First-principles data

Calculations on Ge3Si2C (P3m1) (+2.4% biaxial strain in the (11-20) plane, other dimensions held) with PBEsol yield a computed band gap Eg of 0.00 eV.

With r²SCAN, we obtain for ScZr3 (Pmm2) a computed band gap Eg of 0.00 eV.

Calculations on Ti2Zn2Sn (No. 65) (on the lattice of Sc2Zn2Sn) with HSE03 yield a computed band gap Eg of 0.00 eV.

Calculations on Ba2AlTaO6 (No. 225) (at 15 GPa) with evGW0@PBEsol yield a computed band gap Eg of 5.66 eV.